First-principles data

With ωB97M-V/SMD//B3LYP-D4, we obtain for the first intermediate in the aqueous cleavage of the Ge-Si bond of Ge(SiH3)(OH)2-SiH3 (a cluster model of SiGe) by OH⁻ with N(CH3)4⁺ (3 further explicit waters, etchant at 1 mol/L, its parts already together, associative path; at this point: adduct) a Wiberg bond index of the Ge–Si bond to the leaving group of 0.93, an intrinsic atomic orbital partial charge on the central germanium atom of 0.86 e and a leaving Si atom charge (IAO) of 0.38 e.
Calculations on the gas-phase dissociative electron attachment e⁻ + HfF3(NH2) → HfF3⁻ + NH2 with B2GP-PLYP-D3(BJ)//ωB97X-D3(BJ) (remark: not checked against measurements) yield a minimum energy thermochemically required for the reaction at 0 K of 3.40 eV.
With r2SCAN+rVV10, we obtain for Nb (single atom) / free-standing pristine hexagonal SiO2 bilayer (where it lands) a Bader charge on the Nb atom of 0.10 e, a μ_Nb (Hirshfeld) of 4.63 μ_B, a net spin moment of 5 μ_B and a d_min(Nb–O) of 2.37 Å.
With RPBE on rescaled r2SCAN geometries, we obtain for interstitial C paired with Al substituting for Ru in Ru (P6_3/mmc, No. 194) (96-site supercell, 2.07 Å apart, sharing 2 host neighbours, C beside 5 Ru) (remark: not checked against measurements; the interaction reaches far, so further shells and periodic images may matter) a pair binding energy (positive when binding is favorable) of 0.053 eV.
Calculations on an O atom (bonded to 3 In and 1 Ga; to 4 In without the defect; 3.76 Å from the defect) at interstitial H (charge -1; as a hydroxyl; nearest metals In at 2.7 Å, In at 2.8 Å, In at 2.9 Å, In at 3.0 Å and Zn at 3.1 Å) in a-In–Ga–Zn–O with cation ratio In:Ga:Zn = 3:1:1 with r2SCAN (remark: such values missed their lab check; a learned potential made the glass; metals trap two of the electrons, and in HSE06 such forms are almost never as stable as charge +1; includes a lasting rearrangement of the glass) yield a C_Q(¹⁷O) of 4.84 MHz and an asymmetry parameter η of the electric field gradient tensor of 0.05.
With TASK on r2SCAN geometries, we obtain for arsenic-doped silicon (Fd-3m) with a substitutional dopant concentration of 3.9×10²⁰ cm⁻³ (0.781 at.%) (periodic array of neutral dopants, at the undoped r2SCAN lattice, no spin-orbit coupling) (remark: the same calculation in HSE06 missed its lab check) a m*_opt (undoped host, rigid bands, same electron concentration) of 0.318 m0 and an unscreened plasma energy of the undoped host in the rigid-band approximation at the same electron concentration of 1.30 eV.
Calculations on the etch step HCl(g) → Cl (on 1 Hf) + H (on 1 O) (HCl splitting its H-Cl bond, starting over Hf and O) on hydroxylated monoclinic HfO2(-111), with 2.3 terminal OH and 2.3 bridging OH per nm² (1.31 nm² cell) with r2SCAN+rVV10 (remark: not checked against measurements) yield an adsorption energy of the reactant in the initial state, negative when bound of -0.61 eV and a reaction energy ΔE_r from the isolated reactants to the product of -1.68 eV.
With DD-PBE0, we obtain for the O2 interstitial in amorphous InGaZnO4 with a low mass density of 5.53 g cm⁻³ (at a site beside a void where it rests at charge 0 as a triplet O2 molecule, with O bonded to no metal, and O bonded to no metal) (remark: a learned potential made the glass; not checked against measurements, and a related check on crystals missed; one site in one model) an E_c − ε(0/2-) of 0.43 eV, an E_c − ε(0/-) of 0.61 eV and an E_c − ε(-/2-) of 0.25 eV.
Calculations on gaseous LaO⁺ (singlet, cation of: lanthanum monoxide) with ωB97X-D3(BJ) yield a Hirshfeld charge on La of 1.50 e and a Hirshfeld charge on O of -0.50 e.
Calculations on a substitutional H on an O site in amorphous indium gallium oxide (In/Ga = 1/5) (mean over sites, Fermi level at the conduction band minimum, against ½O2 and ½H2) with DD-PBE0 (remark: a learned potential made the glass; not checked against measurements) yield an E_form, charge state +1 of 4.35 eV.
Calculations on the reaction Ru(tmm)(CO)3 → Ru(tmm)(CO)2* + CO (Ru(tmm)(CO)3 = tricarbonyl(trimethylenemethane)ruthenium) at a full inhibitor layer of methanesulfonic acid (bound by MeSO3H + NH2* → CH3SO3* + NH3; 3.4 per nm²) on a-Si3N4 surface bearing 4.3 NH2 groups and 4.3 NH groups per nm² (1.16 nm² cell, gas at 10 Pa) with transition-state theory on rev-vdW-DF2//r2SCAN+rVV10 (remark: not checked against measurements; from a constrained structure, not a true saddle; its edge-sharing tetrahedra may be unusually reactive; one patch of a glass that a learned potential made; the final products' energy is unknown; the slab has a lower form; with estimated vibrations) yield a log₁₀ of the net reaction rate per surface site (s⁻¹) at 150 °C, side reactions ignored of -42.8, a log₁₀ of the net reaction rate per surface site (s⁻¹) at 250 °C, side reactions ignored of -34.7 and a log₁₀ of the net reaction rate per surface site (s⁻¹) at 350 °C, side reactions ignored of -29.1.
Calculations on an isolated pair of neutral P and Ba atoms (lowest electronic state found, the interaction energy over the bare nuclei's repulsion) with scalar-relativistic r2SCAN (remark: not checked against measurements) yield a screening function of the repulsive pair potential at 0.25 Å of 0.180, a screening function of the repulsive pair potential at 0.3 Å of 0.144, a screening function of the repulsive pair potential at 0.35 Å of 0.113, a screening function of the repulsive pair potential at 0.4 Å of 0.0907, a screening function of the repulsive pair potential at 0.45 Å of 0.0740 and a screening function of the repulsive pair potential at 0.5 Å of 0.0616.
With r2SCAN with half a core hole, we obtain for the mean spectrum of 8 random O atoms in a-In–Ga–Zn–O with cation ratio In:Ga:Zn = 5:1:6 (defect-free, quenched sample 2, 1 eV broadening, energy scale calibrated to ZnO's measured peak) (remark: such values missed their lab check; a learned potential made the glass) an O K-edge absorption onset at a cross section of 0.25 Mb of 531.31 eV, an E_centroid (O K-edge XAS, 528–548 eV) of 538.52 eV, a 1st peak energy in O K-XANES (of 2 peaks) of 534.6 eV and a photon energy of O K-edge absorption peak 2 of 2 of 538.7 eV.
With r2SCAN+rVV10, we obtain for (0001) cleavage of MoS2 (P6_3/mmc, No. 194) (2H polytype, cut between atomic planes 3.10 Å apart, with S outermost on both sides) a longitudinal elastic constant normal to the plane of 48 GPa.
Calculations on a Zn atom (bonded to 5 O; 2.51 Å from the defect) at interstitial H (charge -1; as a hydroxyl; nearest metals Zn at 2.4 Å, Zn at 2.4 Å, Zn at 2.5 Å, In at 2.8 Å and In at 2.9 Å) in a-In–Ga–Zn–O with cation ratio In:Ga:Zn = 3:1:2 with LAK on r2SCAN geometries (remark: such values missed their lab check; a learned potential made the glass; metals trap two of the electrons, and in HSE06 such forms are almost never as stable as charge +1) yield a ⁶⁷Zn NMR quadrupolar coupling parameter C_Q of 17.1 MHz.
Calculations on CaCu2Ge2 (I4/mmm, No. 139) (averaged over orientations, single crystal with fully diffuse surfaces) with PBEsol + a Boltzmann size-effect model (remark: not checked against measurements; its bulk resistivity comes from a calculation that missed its lab check) yield a film resistivity ρ at t = 5 nm, T = 295 K of 22.1 μΩ-cm, a film resistivity ρ at t = 10 nm, T = 295 K of 16.4 μΩ-cm, a film resistivity ρ at t = 20 nm, T = 295 K of 13.3 μΩ-cm and a film resistivity ρ at t = 50 nm, T = 295 K of 11.4 μΩ-cm.